Simulation summary

| Formula | Case | Functional | Remark | Adsorption energy (negative if bound) [eV] |
|---|---|---|---|---|
| tBuNH2 adsorbed on α-cristobalite SiO2(101) with 2.4 OSiMe3 and 2.4 OH per nm² | associative (non-dissociative) adsorption at 0.61 nm⁻² | r2SCAN+rVV10 | not checked against measurements; distant slab atoms move, so it may depend on the cell's size; one of several forms of this termination | -0.73 |
| Ta(NtBu)(NMe2)3 adsorbed on hydroxylated α-Al2O3(0001), with 15.3 bridging OH per nm² | coverage 0.73 per nm², intact | ωB97M-V//r2SCAN+rVV10 | not checked against measurements | -1.23 |